Within DFT-PBEsol, Nb₄VRu in P4/mmm is found to have an average volume per atom of 16.1 Å^3/atom.

Within DFT-r2SCAN, the point defect Sb_Te (site 2 of 2) in SrAl₂Te₄ in Cccm (substitution level 1/24) is found to have a total spin magnetic moment of the cell of 1 μ_B and a highest spin magnetic moment among all atomic sites of 0.317 μ_B.

The (111) surface of Pt3O4 in Pm-3n (4.8 Å film) was studied in DFT-r2SCAN, where its calculated E_gap equals 0.00 eV.

Within DFT-PBEsol, Hf2AlN in R-3m is found to have an E_form of -1.10 eV/atom.

Within rVV10, NbCuSe₂ in P6₃mc is found to have an average DOS within approximately ±0.4 eV of the Fermi level of 0.111 states/eV per atom.

The point defect Pt_Ni in LiZrNiIn in F-43m (substitution level 1/8) was studied in DFT-r2SCAN, where its calculated widest DOS gap near the Fermi level E_F equals 0.668 eV and its calculated HOMO-LUMO gap equals 0.668 eV.

Within DFT (LDA), the (100) facet of Ni₄Zn₃Ge in I4/mmm (t_film = 7.7 Å) is found to have a work function of 4.42 eV.

The neutral point defect Oᵢ in BaMoSbO₆ in P312 (relative to the pure elements, supercell of 27 atoms) was studied in SCAN+rVV10 (remark: doubtful: it includes the strain energy of another functional's geometry), where its E_f equals -0.95 eV.

CoBiS₂ in C2/m was studied in DFT-HSE06, where its average volume per atom equals 19.7 Å^3/atom.

ordered Zr₀.₂₅Ti₀.₇₅Si₀.₈₇₅Ge₀.₁₂₅ in Cm was studied in HSEsol, where its average DOS within approximately ±0.4 eV of the Fermi level equals 0.266 states/eV per atom.

Al₂Ga₂Se₃S₂ in Cm was studied in DFT-HSE06, where its average DOS within approximately ±0.4 eV of the Fermi level equals 0.178 states/eV per atom.

The (10-10) facet of UHg₂ in P6/mmm (t_film = 17.6 Å) was studied in PBEsol+SOC (remark: doubtful: the reference from which the result counts may be unsound), where its surface energy γ equals 1.11 J m-2.

6R-calcium disilicide was studied in DFT-HSE06 (remark: doubtful: it includes the strain energy of another functional's geometry), where its E_form equals -0.37 eV/atom. In the lab, it shows a formation enthalpy of -151 kJ/mol, or -0.522 eV/atom (C12, 298 K).

Within DFT-PBEsol, Lu substituting for Y in MgY2Cu2 in P4/mbm (6.25% Lu) is found to have an average DOS within approximately ±0.4 eV of the Fermi level of 0.879 states/eV per atom.

Within DFT-HSE06, the (110) facet of LaZnAl in C2/m (t_film = 11.8 Å) is found to have a calculated E_gap of 0.00 eV.

Pb substituting for Pt (11-fold site) in Pt2Ge in P31m (1 in 18) was studied in DFT-HSE06, where its energy of substitution equals 1.92 eV.

The (11-20) facet of HfTa₃C₂As₂ in P3m1 (t_film = 5.0 Å) was studied in rev-vdW-DF2 (remark: doubtful: it includes the strain energy of another functional's geometry), where its surface energy γ equals 2.55 J m-2.

CoPTe in Pbca was studied in HSEsol, where its average volume per atom equals 16.2 Å^3/atom.

The point defect Cd_Al (next to 4 As) in Ga₂Al₄As₅Sb in R3 (substitution level 1/16) was studied in DFT-PBEsol, where its calculated widest DOS gap near the Fermi level E_F equals 0.657 eV and its calculated HOMO-LUMO gap equals 0.000 eV.

Ba₂AgZn₄Al₃ in P-4m2 was studied in v2-sregTM, where its average DOS within approximately ±0.4 eV of the Fermi level equals 0.523 states/eV per atom.

Within DFT-r2SCAN, Sn substituting for Ga in Ti2GaN in P63/mmc (1 in 8) is found to have an energy of substitution of 0.48 eV.

Within r2SCAN+D3(BJ), the (010) facet of R-niobium pentoxide (t_film = 7.6 Å) (remark: doubtful: it includes the strain energy of another functional's geometry) is found to have a surface energy γ of 0.89 J m-2.

The neutral point defect Vac_Sb (site 2 of 3) in Sr₂CaPd₃Sb₄ in P-4m2 (relative to the pure elements, supercell of 30 atoms) was studied in SOGGA11 (remark: doubtful: it includes the strain energy of another functional's geometry), where its E_f equals 1.04 eV.

The (111) facet of L12 uranium trialuminide (t_film = 12.2 Å) was studied in DFT (LDA) (remark: not the ground state; doubtful), where its average DOS within approximately ±0.2 eV of the Fermi level equals 1.932 states/eV per atom and its DOS spin polarization near E_F equals 44.99 %.

Within DFT-PBEsol, a film with its surfaces parallel to the (100) planes of V₅Mo₂ (≈9-Å-thick layer, film plane {332} in the underlying cubic frame, outermost V exchanged for Cr) is found to have a work function of 4.16 eV.

An atomically thin sheet of NbNi₂Te₂Se in P2₁/m (2-layer stack) was studied in HSE03+SOC, where its average DOS within approximately ±0.2 eV of the Fermi level equals 0.244 states/eV per atom.

The (311) facet of 3C-silver (t_film = 4.9 Å) was studied in DFT-HSE06 (remark: doubtful: it includes the strain energy of another functional's geometry), where its surface energy γ equals 0.90 J m-2. In the lab, Ag (Fm-3m) shows a mean surface energy of 1.13 J/m².

Be substituting for Sn (site 1 of 2) in FeSn2 in Fmmm (1 in 24) was studied in DFT-PBEsol, where its energy of substitution equals 1.13 eV.

Sr₂Bi₂O₇ in Imma was studied in DFT-r2SCAN, where its a equals 7.813 Å, its unit-cell parameter b equals 10.81 Å and its c lattice constant equals 7.892 Å.

Within DFT (LDA), an atomically thin sheet of Cu₂TeBr₆ in R-3 (1L nanosheet) is found to have a CBM effective mass of 0.40 m_e.

Within r2SCAN+D3(BJ), Na₂PtI₆ in R-3 is found to have an E_form of -1.00 eV/atom.

Within DFT-HSE06, the (11-20) facet of Ga₂Al₂N₃P in R3m (t_film = 6.5 Å) (remark: doubtful: it includes the strain energy of another functional's geometry) is found to have a surface energy γ of 0.94 J m-2.